{"compound": "HfTi3VN5", "space_group": "R3m", "system": "Fe substituting for V, 1 in 4", "method": "DFT (r2SCAN)", "spin polarisation near the Fermi level [%]": 8.41}
{"compound": "B1 ZnO", "system": "point defect Cd(Zn), substituted fraction x = 1/16", "method": "DD-RSH-CAM", "calculated widest gap near the Fermi level [eV]": 3.645, "calculated gap between filled and empty levels [eV]": 3.645, "measured": "undoped ZnO (wurtzite, P63mc): band gap = 3.4 eV (300 K)"}